crystal & symmetry & case & method & result \\
\hline
orthorhombic Co₃RuSi₈ & #65 & - & DFT-PBEsol & longest distance from Ru to its first shell of neighbours 2.425 Å \\
marcasite-type RuSb₂ & #58 & -1.2% biaxial strain in the (001) plane & DFT-PBE & longest distance from Ru to its first shell of neighbours 2.663 Å; strain normal to the (001) plane 0.689 % \\
orthorhombic Ge₂RbRu₂ & #70 & - & DFT-PBE & longest distance from Ru to its first shell of neighbours 2.450 Å \\
W3MoRu2 & Amm2 & at 4 GPa & DFT-PBEsol & longest distance from Ru to its first shell of neighbours 2.826 Å; change in volume -1.257 % \\